Computed values

* AgCu2Se4V in No. 111: PBEsol c13 17.21 GPa, c33 63.39 GPa, c44 11.92 GPa, Poisson's ratio (Voigt–Reuss–Hill average) 0.283, longitudinal wave speed c_L in a polycrystal 3.272 km/s, transverse sound velocity v_t of the polycrystalline aggregate 1.799 km/s
* ordered MgSn0.5Si0.5As2 in No. 82: PBEsol c13 47.07 GPa, c33 68.49 GPa, c44 34.70 GPa, Poisson's ratio (Voigt–Reuss–Hill average) 0.312, longitudinal wave speed c_L in a polycrystal 4.671 km/s, transverse sound velocity v_t of the polycrystalline aggregate 2.440 km/s
* Ag2S2Sr in No. 164: LDA c13 51.47 GPa, c33 113.0 GPa, c44 21.01 GPa, Poisson's ratio (Voigt–Reuss–Hill average) 0.339, longitudinal wave speed c_L in a polycrystal 4.311 km/s, transverse sound velocity v_t of the polycrystalline aggregate 2.130 km/s
* KLiSe in No. 187: PBEsol c13 7.76 GPa, c33 40.54 GPa, c44 11.12 GPa, Poisson's ratio (Voigt–Reuss–Hill average) 0.233, longitudinal wave speed c_L in a polycrystal 4.089 km/s, transverse sound velocity v_t of the polycrystalline aggregate 2.414 km/s
* Mo2Co3Pt in P-6m2: PBEsol c13 154.5 GPa, c33 454.5 GPa, c44 92.55 GPa, largest on-site spin moment 1.043 μ_B, Poisson's ratio (Voigt–Reuss–Hill average) 0.340, longitudinal wave speed c_L in a polycrystal 5.559 km/s
* CaSe2Y in No. 123: PBEsol c13 16.89 GPa, c33 173.2 GPa, c44 29.00 GPa, Poisson's ratio (Voigt–Reuss–Hill average) 0.244, longitudinal wave speed c_L in a polycrystal 5.045 km/s, transverse sound velocity v_t of the polycrystalline aggregate 2.935 km/s
* manganese disilicide (MnSi2) in No. 123: HSE06 c13 91.72 GPa, c33 449.8 GPa, c44 138.7 GPa, largest on-site spin moment 1.053 μ_B, Poisson's ratio (Voigt–Reuss–Hill average) 0.296, longitudinal wave speed c_L in a polycrystal 7.983 km/s
* Hf2SnS4Se2 in P-3m1: rVV10 c13 11.44 GPa, c33 38.94 GPa, c44 7.64 GPa, Poisson's ratio (Voigt–Reuss–Hill average) 0.258